{"compound": "clean Ag(111)", "system": "ordered monolayer of the carboxylic acid C12H24O2 (R-COOH → RCOO* + ½ H2, R = undecyl), 5.56 molecules/nm², 2 per cell", "method": "rev-vdW-DF2", "number of gauche bonds in the tails [per cell]": 0, "mean number of bonds to the surface [per molecule]": 2.5, "mean bond length from the molecule's O to the surface's Ag [Å]": 2.32}
{"compound": "N vacancy close to the Si3N4/Al0.25Ga0.75N interface for the two polar orientations of Al0.25Ga0.75N", "system": "5.9 Å into Al0.25Ga0.75N from interface 2, N-face Al0.25Ga0.75N (000-1) / Si3N4, mixed 2 Al, 2 Ga coordination", "method": "r2SCAN", "remark": "one site in one model; one charge is only metastable; the same calculation in HSE06 missed its lab check", "transition level above valence band of Al0.25Ga0.75N (0/-1) [eV]": 3.06}
{"compound": "the aqueous cleavage of the Si-O bond of Si(CH3)(OH)2-OSiH3 (a cluster model of a low-k organosilicate) by water (helped by acetic acid)", "system": "3 further explicit waters, etchant at 1 mol/L, associative path", "method": "PBE0-D3(BJ)/SMD//B3LYP-D4", "remark": "this method missed its lab check; the change with temperature is unreliable", "log10 of the Eyring rate per bond in s⁻¹ (80 °C, 1 mol/L of etchant)": -1.8}
{"compound": "clean Ru(0001)", "system": "N atom (bonded to C and W, and to 2 Ru of the surface) of intact adsorbed W(NtBu)2(NMe2)2, coverage = 0.63/nm2", "method": "RPBE ΔSCF on r2SCAN+rVV10 geometries", "remark": "not checked against measurements; partly dissociated, with a bond stretched by over 18%; at best metastable, as a reacted form is lower", "core-level N 1s binding-energy shift (relative to N bonded to C and W in gaseous W(NtBu)2(NMe2)2, after adding the adsorbate-free surface's work function) [eV]": 0.07}
{"compound": "the gas-phase protolysis RuCl4 + CH3CH(CH3)OH → Ru(CH3CH(CH3)O)Cl3 + HCl", "method": "ωB97X-D3(BJ)", "remark": "a ground state's spin is unsure", "activation entropy at 298 K and 1 bar (from separated reactants, singlet path) [J/(mol K)]": -176.8, "zero-point contribution to the activation enthalpy (from separated reactants, singlet path) [kJ/mol]": -8.4}
{"compound": "WN", "space_group": "Pm-3m, no. 221", "system": "Ir dopant on a W site", "method": "optB86b-vdW on r2SCAN geometries", "remark": "not checked against measurements", "solution energy (against bulk Ir and bulk W) [eV]": 2.21}
{"compound": "tin-doped Ga2O3 in the α (R-3c) phase (Sn on 3.12% of Ga sites, 1.3×10²¹ Sn atoms per cm³)", "system": "periodically repeated neutral dopants, lattice constants fixed at the undoped r2SCAN values, no SOC", "method": "LAK on r2SCAN geometries", "remark": "not checked against measurements", "band velocity relative to the undoped band's (corrected for the array's band folding, at the Fermi surface)": 0.99, "spectral weight kept by the unfolded band (at the Fermi surface) [%]": 94, "share of the band on Sn (at the Fermi surface) [%]": 6.4, "share of the band on the replaced atom before doping (at the Fermi surface) [%]": 1.7}
{"compound": "glassy Ga2O3", "system": "Ga atom (bonded to 4 O at 1.81 to 1.92 Å) (the lower in coupling of 2 such), quenched structure 8, no defects", "method": "LAK on r2SCAN geometries", "remark": "such values missed their lab check; a learned potential made the glass; the sign means little, as η is near 1", "quadrupole coupling C_Q of ⁷¹Ga [MHz]": -17.8}
{"compound": "bond-breaking step HCHO* → HCO* + hydrogen adatom on molybdenum (110) with a preadsorbed C6H6 density of 1.7 nm⁻²", "system": "cell cross-section 1.75 nm^2", "method": "harmonic transition-state theory on optB88-vdW//rev-vdW-DF2", "remark": "the same calculation in rev-vdW-DF2 missed its lab check on clean surfaces' barriers; any barrier to entering the layer is left out", "log10 of the reaction probability per collision from the gas (300 °C, if the layer doesn't block it)": 0.0}
{"compound": "the aqueous cleavage of the Hf-O bond of Hf(OSiH3)2(OH)-OSiH3 (a cluster model of a silicate of Hf) by HF with H3O⁺", "system": "3 further explicit waters, etchant at 1 mol/L, its parts already together, a second alternative to the lowest path found, a path on which the metal first binds the new group", "method": "PBE0-D3(BJ)/SMD//B3LYP-D4", "remark": "this method missed its lab check; the metal has fewer neighbors than in many solids, so may react far more easily than its film; the metal may hold too few waters; ωB97M-V's barriers on metals are below measured ones; forms with a further bridge, which can be much lower, were left out", "Gibbs energy barrier at 25 °C (largest rise from the reactants or any minimum reached first) [kJ/mol]": 37.2}
{"compound": "amorphous HfO2 on single-layer WSe2", "system": "W atom (bonded to 5 Se at 2.50 to 2.52 Å; 2.6 Å from the defect's centre; 3.1 Å into the monolayer WSe2 from the other interface) at a Se vacancy (charge -1; spin moment 1 μB; 1.6 Å into the monolayer WSe2 from the interface) in a stack", "method": "PBEsol ΔSCF on HSE06+D3(BJ) geometries", "remark": "atoms' shifts narrowly missed their lab check; one small model of the interface", "initial-state part of the W 4f shift (relative to the same atom without the defect) [eV]": -0.61, "final-state (screening) part of the W 4f shift (relative to the same atom without the defect) [eV]": -0.04}
{"compound": "pseudomorphic Al0.25Ga0.75N/GaN(0001)", "system": "N atom (bonded to 4 Ga at 1.98 to 2.15 Å and 1 Al at 2.21 Å; 4.9 Å from the defect's centre; 1.4 Å into the GaN from the interface at the Ga face (0001) of GaN) at an N vacancy (charge +3; 3.5 Å into the Al0.25Ga0.75N from the interface at the Ga face (0001) of GaN) in a stack", "method": "r2SCAN ΔSCF on HSE06 geometries", "remark": "atoms' shifts narrowly missed their lab check; one small model of the interface; the alloy is an ordered stand-in", "core-level N 1s binding-energy shift (relative to the same atom without the defect) [eV]": 1.17}
{"compound": "amorphous multicomponent oxide with In, Ga and Zn cations in a mole ratio of 1:1:2", "system": "metal with a share of the trapped electrons at interstitial H (charge -1; with two electrons trapped on metals)", "method": "LAK ΔSCF on r2SCAN geometries", "remark": "not checked against measurements; a learned potential made the glass; some sites may ionize in a larger cell; most sites include a lasting rearrangement of the glass; most sites are probably less stable than at charge +1", "scatter (1σ) of the core-level Zn 2p binding-energy shift (over 11 sites where that is Zn) [eV]": 0.30}
{"compound": "Ta4N5", "space_group": "I4/m, no. 87", "system": "Sb dopant on a N site, most stable of the symmetry-inequivalent sites, chemical-potential limits from the pure elements or the onset of spontaneous vacancies, other compounds neglected", "method": "optB86b-vdW on r2SCAN geometries", "remark": "not checked against measurements", "solution energy (Ta-rich, Sb from bulk Sb) [eV]": 5.32, "solution energy (N-rich, Sb from bulk Sb) [eV]": 7.36}
{"compound": "initially bare cubic TaN(100), then modified (N replaced by O: 5.2 per nm²)", "system": "recoil ejection of N from the surface, kick along the outward normal to the N atom, which has 4 N-Ta bonds to the surface and lies 2.38 Å below the highest atom, 0.77 nm² cell at 0 K", "method": "r2SCAN+rVV10 on r2SCAN geometries", "remark": "not checked against measurements; r2SCAN probably overstates the slab's magnetism", "frozen-atom removal energy (to take neutral N far away with every atom frozen) [eV]": 8.80}
{"compound": "aqueous-phase peracetic acid oxidation of the Si-Ge bond in a Si(OH)3-Ge(GeH3)3 cluster representing SiGe", "system": "microsolvated by 3 additional H2O, c(etchant) = 1 mol/L, oxidation in multiple steps", "method": "ωB97M-V/SMD//B3LYP-D4", "remark": "this method missed its lab check; ωB97M-V's barriers for Ge and SiGe are far above those from measured etch rates", "Gibbs energy barrier at 25 °C (largest rise from the reactants or any minimum reached first) [kJ/mol]": 68.4, "log10 of the Eyring rate per bond in s⁻¹ (25 °C, 1 mol/L of etchant)": 0.8, "log10 of the second-order Eyring rate constant per bond in L mol⁻¹ s⁻¹ (25 °C, dilute limit)": 0.8}